According to HSE06+D3(BJ), TeSeO4 (space group Pmc21) (remark: doubtful: the cell and its end members may not have kept one structure) has an energy of mixing from SeO2 and TeO2 in the Pmc21 structure of -6.074 meV/atom.